{"formula": "non-crystalline In–Ga–Zn oxide with [In]:[Ga]:[Zn] = 2:1:2", "case": "O atom (neighbours Ga at 1.87 Å (which has 4 O), Zn at 2.01 Å (5 O), In at 2.16 Å (5 O); 2.61 Å from the defect) at interstitial H (charge -1; as H on metal; nearest metals Zn at 1.6 Å, Ga at 1.8 Å, In at 2.8 Å, In at 3.1 Å and In at 3.3 Å)", "xc": "DFT (r2SCAN)", "remark": "not checked against measurements; a learned potential made the glass; usually not the lowest form at this charge; without the cell's charged background, about 0.2 eV higher per unit of positive charge; with the core hole its sign may differ", "initial-state contribution to the O 1s binding energy shift from the average over O atoms in the defect-free film [eV]": -0.75, "initial-state O 1s core-level binding energy shift relative to the same atom in the defect-free structure [eV]": -0.88}